Simulation summary

cubic Ni-Al compound NiAl in Pm$\bar{3}$m, W$_{Ni}$ defect; r²SCAN (remark: not checked against measurements); solution energy (against bulk W and bulk Ni): 2.69 eV
amorphous Si3N4 with 4.3 NH2 and 4.3 NH per nm², reaction N-H* + HfCp(OMe)3 → N-Hf(C5H5)(OMe)2* + MeOH (HfCp(OMe)3 = (cyclopentadienyl)trimethoxohafnium) at a full inhibitor layer of acetic acid (bound by AcOH + NH2* → C2H3O2* + NH3; 4.3 per nm²), less one molecule per cell,, 1.16 nm² cell, gas at 10 Pa; transition-state theory on ωB97M-V//r2SCAN+rVV10 (remark: not checked against measurements; its edge-sharing tetrahedra may be unusually reactive; one patch of a glass that a learned potential made; the slab has a lower form; with estimated vibrations); Arrhenius activation energy of the reaction from the adsorbed state (250 °C): 0.83 eV; log10 of the rate constant of the reaction from the adsorbed state in s⁻¹ (250 °C): -0.1; log10 of the reverse rate constant in s⁻¹ (250 °C): 10.1; log10 of the reaction probability per collision (250 °C): -8.5
bare Ir(111), surface Ir atom (bonded to 9 Ir, and to Cl of the adsorbate; 0.1 Å above the adsorbate-free surface's top heavy atom; one of 3 alike) beside intact adsorbed SiCl4, coverage 0.98 per nm²; r2SCAN on r2SCAN+rVV10 geometries (remark: at best metastable, as a reacted form is lower); Bader charge of Ir (ground state): 0.09 e; Bader charge of Ir (with the core hole, counting its charge): -0.08 e
non-crystalline Ta$_{2}$O$_{5}$, reaction Ta-O + NH3 → Ta-NH2 + H-O of one molecule with one Ta-O bond, one bond selected for low E$_{TS}$, r = 2.04 Å, CN(attacked Ta) = 6 O, CN(leaving O) = 2 Ta, θ(Ta–O–Ta) = 110°; r2SCAN on r2SCAN+rVV10 geometries (remark: barely checked against measurements; a learned potential made the glass; other bonds change too; probably about 0.2 eV too low, to judge by coupled cluster on molecules; the search is unsure in glasses with a metal; the attacked bond doesn't fully break); transition-state energy (relative to the free gas and the empty glass): 0.48 eV
single Br-for-Si substitution in the terminating Si plane of CoSi$_{2}$(111), Br moves off-site on relaxation; rev-vdW-DF2 (remark: this method missed its lab check on pure metals; the thin clean slab is slightly more stable with its upper planes slid); substitution energy (Br taken from gaseous HBr minus ½ H2, Si returned to solid Si): -0.26 eV; segregation energy (from the like site 6.1 Å deep, negative if this site is favored): -3.31 eV
wurtzite-structure BeO with 16.7% of its cation sites occupied by Zn, cell and ions relaxed to zero stress, single Be$_{40}$Zn$_{8}$O$_{48}$ SQS cell; LDA (remark: not checked against measurements); electromechanical coupling kt²: 1.2 %
amorphous ternary oxide containing gallium and zinc in a mole ratio of 1 to 5, Zn atom (neighbours O at 1.94, 1.97, 1.99 and 2.16 Å; H at 1.77 Å; nearest metal Zn at 2.69 Å; 1.77 Å from the defect) at interstitial H (charge 0; as H on metal; nearest metals Zn at 1.8 Å, Zn at 1.8 Å, Zn at 2.6 Å, Zn at 2.7 Å and Zn at 3.1 Å); r²SCAN (remark: a learned potential made the glass; the structure isn't a minimum in HSE06; this form is never the stable one in HSE06); net s spin on the atom (in its PAW sphere): -0.012 electrons; net p spin on the atom (in its PAW sphere): -0.003 electrons; net d spin on the atom (in its PAW sphere): 0.072 electrons
aqueous-phase reaction between OH⁻ and SiH(OSiH$_{3}$)$_{2}$–OSiH$_{3}$ (hydrogen silsesquioxane cluster model) that breaks the Si–O bond, extra explicit waters: 3, etchant: 1 M, mechanism: associative; ωB97M-V/SMD//B3LYP-D4 (remark: this method missed its lab check); electronic energy of the reactant complex relative to the separated reactants: -30.8 kJ/mol; electronic energy of the first transition state relative to the separated reactants (Si-O forms and H transfer): -24.0 kJ/mol; electronic energy of the intermediate relative to the separated reactants (adduct): -82.7 kJ/mol; electronic energy of the second transition state relative to the separated reactants (Si-O breaks): -54.4 kJ/mol; electronic energy of the product complex relative to the separated reactants: -81.1 kJ/mol
Hf0.5Zr0.5O2/SiO2 on Si(001), Si atom (bonded to 3 Si at 2.35 to 2.42 Å; 0.0 Å from the defect's centre; 0.4 Å into the Si from the Si/SiO2 interface at the channel's lower face) at a Si dangling bond (backed by three Si) (charge -1; 0.4 Å into the Si from the Si/SiO2 interface at the channel's lower face) in a stack; r2SCAN ΔSCF on HSE06 geometries (remark: atoms' shifts narrowly missed their lab check; one small model of the interface; the frozen core made Si's shifts 12% too large in test molecules); core-level Si 2p binding-energy shift (relative to the same atom without the defect): -1.42 eV
amorphous indium gallium zinc oxide with an atomic ratio of In:Ga:Zn = 2:1:1, Ga atom (bonded to 4 O; 3.55 Å from the defect) at an O vacancy holding one H (charge +1; as H on metal; the missing O was bonded to 2 In and 1 Ga; nearest metals In at 2.1 Å, In at 2.1 Å, Ga at 2.8 Å, Zn at 3.7 Å and Ga at 3.9 Å); r²SCAN (remark: such values missed their lab check; a learned potential made the glass; includes a lasting rearrangement of the glass); quadrupole coupling C_Q of ⁷¹Ga: 14.1 MHz; field-gradient asymmetry η: 0.77
monoclinic HfO$_{2}$, Si$_{Hf}$-Si$_{Hf}$, charge 0, C1 symmetry, atom: the defect's Si with the shorter distance to its nearest O, with 4 O as neighbours; r²SCAN; single-atom (Einstein) wavenumber (stiffest axis, with all other atoms held): 628 cm-1; single-atom (Einstein) wavenumber (middle axis, with all other atoms held): 616 cm-1; single-atom (Einstein) wavenumber (softest axis, with all other atoms held): 509 cm-1
3C-SiC, N$_{i}$ defect, 3C polytype, charge +2, spin 1/2, about C2v symmetry, nucleus: Si with 4 C at 1.84 to 1.89 Å, 2.65 Å from the atom with the most spin, mean of 2 alike; DD-PBE0 on HSE06 geometries; net spin on the atom (in its Voronoi cell): 0.058 electrons